PBEsol on r²SCAN+rVV10 geometries predicts that a free-standing cubic (P-43m) ZrO2(111) slab with 5 cation layers (2 O replaced by NH on each surface per 45 Å² cell) (remark: not checked against measurements; the film left that phase as it relaxed, and what it became depends on the search; the bare film was held to its symmetry) has a total-energy change per substitution of NH for O on the bare film, with uptake of NH3 and release of H2O (negative when energetically favoured) of 0.917 eV. r²SCAN on r²SCAN+rVV10 geometries gives a free-standing (110) slab of tetragonal (P42/nmc) HfO2 with 6 cation layers (Miller indices based on a 3.6 × 3.6 × 5.2 Å unit cell, each surface carrying 1 extra O in peroxide form per 26 Å² cell) (remark: not checked against measurements; it may have no barrier to the lower form; the bare film was held to its symmetry; only metastable) a ΔE_rxn for bare film + O2 → surface peroxide, per O added (negative if exothermic) of -0.124 eV.